Computed values

We ran RS-DDH on a neutral oxygen monovacancy (site 4 of 8) in Al₁₀MgO₁₆ (No. 160) (27 atoms/cell) and found that its calculated widest gap near the Fermi level is 5.012 eV and its calculated gap between filled and empty levels is 5.012 eV. We ran DFT (LDA) on Fe substituting for In (11-fold site) in Ni2In3 (P-3m1) (1 in 18) and found that its density of states within about 0.4 eV of the Fermi level is 0.445 states/eV per atom, its spin polarisation near the Fermi level is -15.30 % and its largest spin moment on one atom is 2.927 μB. When the (110) ClF₃PdRb₂ surface (No. 38) (film thickness 7.1 Å) is calculated with HISS, the ionization potential is 6.89 eV. When Ba₂GaPd₄Zn₃ (No. 115) is calculated with r2SCAN+SOC, the density of states within about 0.4 eV of the Fermi level is 0.423 states/eV per atom. We ran DFT-PBEsol on the (110) AuGeLa₂ surface (No. 225) (film thickness 5.3 Å) and found that its surface energy is 0.83 J/m2. We ran HSE06+D3 on a 2D form of InSiTe₃ (No. 162) (3-layer stack) and found that its calculated band gap is 1.18 eV. When the (110) surface of Rb3CoH6 (Fm-3m) (8.9 Å film) is calculated with MACE-MPA-0 (machine-learned potential), the surface energy is 0.31 J/m2. We ran r2SCAN+rVV10 on the (110) surface of Pd4Cu5 (I4/mmm) (17.0 Å film) and found that its surface energy is 2.02 J/m2. We ran optB88-vdW on substitutional arsenic on the palladium site in B2 CuPd (1 of 16 replaced) (remark: doubtful) and found that its density of states within about 0.4 eV of the Fermi level is 0.661 states/eV per atom. We ran DFT (LDA) on ordered In₀.₅Ga₀.₅S (No. 140) and found that its density of states within about 0.4 eV of the Fermi level is 0.123 states/eV per atom. When a neutral sodium monovacancy in rocksalt HNa (54 atoms/cell) is calculated with DFT-r2SCAN, the net spin moment of the cell is 1 μB and the largest spin moment on one atom is 0.035 μB. We ran DFT-PBEsol on Mg2GaIn3O8 (R3m) and found that its volume is 12.1 Å³/atom. We ran DFT-PBEsol on the (110) Ag₂GeIn₂O₆ surface (No. 12) (film thickness 9.4 Å) and found that its electron affinity is 4.31 eV. When monoclinic LaO₄Ta is calculated with rMS-RPBEl (remark: doubtful: it includes the strain energy of another functional's geometry), the formation energy is -3.07 eV/atom. When the (100) GeNiZr surface (No. 62) (film thickness 6.5 Å) is calculated with DFT-PBEsol, the density of states within about 0.2 eV of the Fermi level is 0.703 states/eV per atom. When substitutional bromine on the selenium site (site 4 of 6) in BiSb₃Se₆ (No. 11) (1 of 24 replaced) is calculated with DFT-HSE06 (remark: doubtful: it includes the strain energy of another functional's geometry), the substitution energy is 0.27 eV.